TiSiO4 in F-43m, on the lattice of SnSiO4 by rigid-ion Morse (force field) → bulk modulus K 63 GPa
Al in Fm-3m by GGA-PBEsol → bulk modulus K 83 GPa [experiment: bulk modulus 72.2 GPa (isothermal)]
CaB2CrO6 in #148 by PET-OMat-S (machine-learned potential) → bulk modulus K 114 GPa
Cd3HgSe2Te2 in #25 by MACE-MPA-0 (machine-learned potential) → bulk modulus K 36 GPa